DFT results

- amorphous InGaZnO4 (cooled at 3 K/ps), Zn atom (bonded to 4 O at 1.92 to 1.95 Å), defect-free, quenched sample 5: r²SCAN with semicore states (remark: such values missed their lab check; a learned potential made the glass) quadrupole coupling C_Q of ⁶⁷Zn 12.6 MHz
- amorphous InGaZnO_x (In/Ga/Zn molar ratio 1/3/6), Zn atom (bonded to 4 O; 3.69 Å from the defect) at an O vacancy holding one H (charge -1; as H on metal; the missing O was bonded to 1 In, 2 Ga and 1 Zn; nearest metals Ga at 1.7 Å, Ga at 1.7 Å, Zn at 1.9 Å, In at 2.6 Å and Ga at 3.2 Å): r2SCAN (remark: such values missed their lab check; a learned potential made the glass; metals trap two of the electrons, and in HSE06 such forms are almost never as stable as charge +1) quadrupole coupling C_Q of ⁶⁷Zn 20.2 MHz, field-gradient asymmetry η 0.56
- amorphous ternary oxide containing indium and zinc in a mole ratio of 2 to 1, Zn atom (bonded to 4 O; 3.77 Å from the defect) at interstitial H (charge -1; as H on metal; nearest metals Zn at 1.6 Å, Zn at 1.7 Å, In at 3.0 Å, Zn at 3.3 Å and In at 3.4 Å): r2SCAN (remark: such values missed their lab check; a learned potential made the glass; usually not the lowest form at this charge) quadrupole coupling C_Q of ⁶⁷Zn 18.3 MHz, field-gradient asymmetry η 0.88
- amorphous ternary oxide containing indium and zinc in a mole ratio of 1 to 1, Zn atom (bonded to 4 O; 2.49 Å from the defect) at interstitial H (charge -1; as a hydroxyl; nearest metals Zn at 2.4 Å, Zn at 2.5 Å, In at 2.5 Å, In at 2.6 Å and In at 2.7 Å): LAK on r²SCAN geometries (remark: such values missed their lab check; a learned potential made the glass; it may ionize in a larger cell; metals trap two of the electrons, and in HSE06 such forms are almost never as stable as charge +1; includes a lasting rearrangement of the glass) quadrupole coupling C_Q of ⁶⁷Zn 51.7 MHz
- amorphous InGaZnO_x (In/Ga/Zn molar ratio 1/1/2), Zn atom (bonded to 4 O at 1.88 to 2.06 Å), defect-free quenched configuration #1: LAK on r²SCAN geometries (remark: such values missed their lab check; a learned potential made the glass) quadrupole coupling C_Q of ⁶⁷Zn 23.9 MHz
- amorphous ternary oxide containing indium and zinc in a mole ratio of 1 to 3, Zn atom (bonded to 4 O; 3.05 Å from the defect) at an O vacancy (charge +2; the missing O was bonded to 1 In and 3 Zn; nearest metals Zn at 1.9 Å, In at 2.6 Å, Zn at 2.7 Å, Zn at 2.7 Å and Zn at 3.1 Å): r2SCAN (remark: such values missed their lab check; a learned potential made the glass) quadrupole coupling C_Q of ⁶⁷Zn 36.2 MHz, field-gradient asymmetry η 0.33
- amorphous InGaZnO_x (In/Ga/Zn molar ratio 1/1/4), Zn atom (bonded to 5 O; 3.77 Å from the defect) at interstitial H (charge -1; as a hydroxyl; nearest metals Zn at 2.5 Å, Zn at 2.5 Å, Zn at 2.5 Å, Zn at 2.6 Å and Zn at 3.1 Å): LAK on r²SCAN geometries (remark: such values missed their lab check; a learned potential made the glass; metals trap two of the electrons, and in HSE06 such forms are almost never as stable as charge +1) quadrupole coupling C_Q of ⁶⁷Zn 17.7 MHz
- amorphous InGaZnO_x (In/Ga/Zn molar ratio 3/1/2), Zn atom (bonded to 4 O at 1.91 to 2.15 Å), defect-free quenched configuration #6: r2SCAN (remark: such values missed their lab check; a learned potential made the glass) quadrupole coupling C_Q of ⁶⁷Zn -24.2 MHz, field-gradient asymmetry η 0.36
- amorphous In-Zn oxide (In:Zn = 1:2), Zn atom (bonded to 4 O at 1.96 to 1.99 Å) (the higher in coupling of 2 such), defect-free, quenched sample 1: r2SCAN (remark: such values missed their lab check; a learned potential made the glass) quadrupole coupling C_Q of ⁶⁷Zn 18.1 MHz, field-gradient asymmetry η 0.79
- amorphous ternary oxide containing indium and zinc in a mole ratio of 1 to 5, Zn atom (bonded to 4 O; to 5 O without the defect; 3.83 Å from the defect) at an O vacancy holding one H (charge +1; as H on metal; the missing O was bonded to 1 In and 4 Zn; nearest metals Zn at 1.8 Å, Zn at 2.2 Å, In at 2.2 Å, Zn at 2.6 Å and Zn at 2.7 Å): r2SCAN (remark: such values missed their lab check; a learned potential made the glass) quadrupole coupling C_Q of ⁶⁷Zn -18.4 MHz, field-gradient asymmetry η 0.77
- amorphous ternary oxide containing gallium and zinc in a mole ratio of 1 to 5, Zn atom (bonded to 4 O; 3.25 Å from the defect) at an O vacancy holding one H (charge -1; as H on metal; the missing O was bonded to 1 Ga and 3 Zn; nearest metals Zn at 1.4 Å, Zn at 1.9 Å, Zn at 2.0 Å, Ga at 2.3 Å and Zn at 3.3 Å): HSE06 on r²SCAN geometries (remark: such values missed their lab check; a learned potential made the glass; it may ionize in a larger cell; metals trap two of the electrons, and in HSE06 such forms are almost never as stable as charge +1) quadrupole coupling C_Q of ⁶⁷Zn 29.8 MHz